Simulation summary

r2SCAN+rVV10 run on bare molybdenum(110), full inhibitor layer of methoxytrimethylsilane (bound by SiMe3(OMe) → SiC4H11O* + ½ H2), 1.54 nm² cell, 2.6 molecules per nm² finished: ⟨d(C–Mo)⟩ for bonds to the surface = 2.38 angstrom, ⟨d(O–Mo)⟩ for bonds to the surface = 2.22 angstrom, mean Bader charge summed over the atoms of a molecule's largest adsorbed fragment = -0.63 e, Δμ per cell vs. the uninhibited surface (positive for positive end outward) = 1.72 e Å